DFT results

- CsCl-type RuSi, -3% [001] uniaxial strain: WC (remark: doubtful) near-Fermi-level density of states (DOS, window half-width ≈ 0.2 eV) 0.122 states/eV per atom
- HfGe2TiO8 [C2/m]: DFT-PBEsol crystal density 6.639 g/cm³, mean nearest-neighbour distance 1.926 Å, unit-cell edge length a 9.161 Å, b-axis length 5.939 Å, c lattice constant 4.594 Å, lattice parameter β (conventional cell) 90.86 degrees
- Mo3TiS8 [Imm2]: DFT (LDA) near-Fermi-level density of states (DOS, window half-width ≈ 0.4 eV) 0.308 states/eV per atom
- In2GaAlO6 [P-6m2], -1.5% biaxial strain in the (0001) plane: DFT-PBE unit-cell edge length a 3.279 Å, c lattice constant 12.28 Å, crystal density 6.132 g/cm³, mean nearest-neighbour distance 1.980 Å, shortest Ga–neighbor distance in the first coordination shell 1.893 Å, longest Ga bond length in the first coordination shell 2.016 Å